Computed values

[DFT-HSE06] H8Zn3P2O12 (space group P2_1/c, no. 14): d_avg (Zn site to first-shell neighbours) = 2.093 angstrom